## Cs₂TeO₃ (P321, #150)
GGA-PBEsol results
remark: without LO-TO splitting
ω_max(Γ): 740 1/cm

## Mo₃WN₂ (Pmm2, #25), under uniaxial strain of -1% in the [001] direction
r2SCAN meta-GGA results
a-axis length: 2.887 Å
unit cell dimension b: 4.198 Å
cell length c: 5.904 Å
calculated density: 11.60 g cm⁻³
mean nearest-neighbour (NN) spacing: 2.118 Å
shortest N–X distance (X in the first shell): 2.114 Å

## HfAuAl (F4̄3m, #216)
optPBE-vdW results
theoretical minimum direct band gap: 0.695 eV

## Na₂LiRhH₆ (P3̄m1, #164)
OFR2 results
formation energy: -0.40 eV per atom